Simulation summary

Compound  Case  Method  Remark  Ground-state intrinsic atomic orbital (IAO) charge on the selenium atom [e]
amorphous HfO₂/monolayer WSe₂ stack  Se atom (bonded to 3 W at 2.52 to 2.56 Å; 3.0 Å from the defect's centre; 1.8 Å into the monolayer WSe2 from the interface) at a Se vacancy (charge -2; 1.6 Å into the monolayer WSe2 from the interface) in a stack  HSE06 on HSE06+D3(BJ) geometries  one small model of the interface  -0.22